DFT results

crystal; symmetry; case; theory; remark; result; measured
antiperovskite Ca3PbO; Pm-3m; -; MACE-MPA-0 (machine-learned potential); -; "polycrystalline longitudinal sound velocity 4.706 km/s; speed of sound (shear waves, polycrystal) 2.881 km/s; Debye temperature ΘD from the average sound velocity 330.1 K"; -
Bi6SrBa; P4/mmm; point defect Lu_Ba, 1/4 substitution; PBE; -; electronic DOS in a window of about ±0.4 eV centered on the Fermi energy 0.536 states/eV per atom; -
Nb4N5; I4/m; -; PET-OMAD-S (machine-learned potential); -; ΔEf -1.25 eV per atom; -
WSiC2 (010); Pmn21; 6.6 Å slab; r2SCAN; doubtful: it includes the strain energy of another functional's geometry; E_surf 2.93 J/m2; -
GeSiC2; P-6m2; point defect Ga_Ge, 1/9 substitution; PBEsol+D3(BJ); doubtful: it includes the strain energy of another functional's geometry; ΔE_sub 1.49 eV; -
Al; -; (001) surface slab, thickness t ≈ 10 Å; PBEsol+SOC; -; electronic DOS in a window of about ±0.2 eV centered on the Fermi energy 0.475 states/eV per atom; -
AlGa3N4; P3m1; -; PBEsol; -; direction-averaged hole mass mh (harmonic mean) 0.537 m_e; -
Cd4MgSTe4; Cm; -; PBE; -; "lattice constant a 15.13 Å; lattice constant b 4.571 Å; unit-cell parameter c 11.18 Å"; -
WC-type TaC; -; point defect Mo_Ta, 1/18 substitution; LDA; -; electronic DOS in a window of about ±0.4 eV centered on the Fermi energy 0.692 states/eV per atom; -
Ge2Si3; C2/m; point defect B_Si (next to 4 Ge), 1/18 substitution; PET-OMAD-S (machine-learned potential); -; ΔE_sub 0.60 eV; -
RbBF4; Cmcm; Zn substituting for B, 1 in 6; PBEsol; -; ΔE_sub 6.34 eV; -
Na3InO2; Pmmm; point defect Cd_In, 1/4 substitution; r2SCAN; -; electronic DOS in a window of about ±0.4 eV centered on the Fermi energy 0.199 states/eV per atom; -
TiSe (001); Pnma; 12.3 Å slab; LDA; doubtful: it includes the strain energy of another functional's geometry; E_surf 1.35 J/m2; -
SnCoO3; R32; -; rigid-ion Morse (force field); -; C44 74.53 GPa; -
TiHf4S10; C2/m; two-dimensional structure, thickness 1 layer; LDA; -; direction-averaged hole mass mh (harmonic mean) 0.215 m_e; -
Pt5NiFe2; I4/mmm; -; BLYP; -; magnetic moment 1.11 μB per atom; -
β-Si3N4; P63/m; (0001) surface, 5.8 Å film; HSE06@PBE; -; conduction band minimum below the vacuum level 3.30 eV; Si3N4 (amorphous): electron affinity 2 eV
Si6Sn5Ge; Cm; -; PBEsol; -; atomic volume 25.8 A^3/atom; -
CaZnCu4; Cmmm; -; PBEsol; -; ΔEf -0.15 eV per atom; -
SnCdLi2S4; Pmn21; point defect Se_S (site 2 of 3), 1/16 substitution; mBJ; -; "calculated width of the largest electronic gap close to EF 2.880 eV; calculated ε(lowest unoccupied) − ε(highest occupied) 2.880 eV"; undoped SnCdLi2S4 (orthorhombic, Pmn21): band gap 3.26 eV
Ga4SbP3; P-43m; -; PBEsol; -; "shear modulus (VRH average) 45.20 GPa; E_VRH 112.5 GPa; GaP–GaSb mixing energy (F-43m endmembers as reference) 60.43 meV per atom; Poisson's ratio νH in the Hill approximation 0.245; estimated Vickers hardness (empirical correlation) 6.825 GPa; polycrystalline longitudinal sound velocity 5.362 km/s"; -
Hf4C3N; Pm-3m; -; TPSS; -; electronic DOS in a window of about ±0.4 eV centered on the Fermi energy 0.192 states/eV per atom; -
NiMnTe2 (10-10); P-3m1; 10.5 Å slab; WC; doubtful: it includes the strain energy of another functional's geometry; E_surf 0.70 J/m2; -
Li3NaH4; Pm-3m; neutral point defect Va_Na, 32-atom cell, chemical potentials of the pure elements; PET-OMat-S (machine-learned potential); -; energy of formation 1.80 eV; -
GaSr3N3 (0001); P63/m; 10.7 Å slab; PBE; -; ionization potential (IP) 3.41 eV; -
K2TaNbO6; Fm-3m; Ru substituting for Ta, 1 in 4; RPBE; -; "net spin magnetic moment per cell 3 μB; maximum site-projected spin moment 1.398 μB"; -
SiGe; Cm; -; PBE; -; "lattice constant a 13.16 Å; lattice constant b 3.967 Å; unit-cell parameter c 5.612 Å"; -
ZnCu2O4; Fddd; point defect In_Zn, 1/4 substitution; PBE+D3; -; "calculated width of the largest electronic gap close to EF 0.245 eV; calculated ε(lowest unoccupied) − ε(highest occupied) 0.000 eV"; -
TiRuO4; Cmmm; -; rVV10; -; calculated band-gap energy 0.00 eV; -
AlGa5N6; Cm; -; PBE; -; "lattice constant a 16.64 Å; lattice constant b 3.203 Å; unit-cell parameter c 5.211 Å; conventional unit cell angle β 90.03 deg"; -
β-Sn (100); -; 8.7 Å slab; PBEsol; -; "mean distance to the closest neighbouring atom 2.971 Å; geometric slab thickness excluding atomic radii 5.567 Å; shortest interatomic contact 2.958 Å"; -
θ-TaN; -; neutral point defect Va_Ta, supercell of 36 atoms, under nitrogen-rich conditions; PBEsol; doubtful: it includes the strain energy of another functional's geometry; energy of formation 0.97 eV; -